compound & symmetry & case & theory & remark & result \\
\hline
Ag5AuCu & P2/m, No. 10 & - & PET-OMat-S (machine-learned potential) & - & compression modulus 97 GPa \\
LaSSeY & R3m, No. 160 & hafnium incorporated on the yttrium sublattice, 1/7 substitution & GGA-PBEsol & - & DOS near E_F (about ±0.4 eV) 0.469 states/eV per atom \\
Na2WO4 (sodium tungstate) & I41/amd, No. 141 & - & HSE03 & - & calculated largest gap near E_F 6.312 eV; calculated energy of the lowest unoccupied state relative to the highest occupied state 6.312 eV \\
Al3As2InP2 & Pm, No. 6 & neutral phosphorus self-interstitial, 32-atom host supercell & GGA-PBEsol & doubtful & net spin magnetic moment per cell 0.333 μ_B; max. atomic spin moment m_s 0.055 μ_B \\
BaGeIr & P4/nmm, No. 129 & - & r²SCAN & - & formation enthalpy -0.67 eV/atom \\
SbSe2 & C2/m, No. 12 & - & r2SCAN+D3(BJ) & - & lattice parameter along the a axis 11.30 angstrom; lattice parameter b 4.024 angstrom; lattice constant c 7.940 angstrom \\
HfO2 (hafnium oxide) & Pbcn, No. 60 & nitrogen incorporated on the oxygen sublattice, 1/16 substitution & revPBE0 & - & calculated energy of the lowest unoccupied state relative to the highest occupied state 3.638 eV; net spin magnetic moment per cell 1 μ_B; max. atomic spin moment m_s 0.714 μ_B \\
AgBO2 (silver metaborate) & I-42d, No. 122 & - & GGA-PBEsol & - & CBM effective mass 0.48 m₀ \\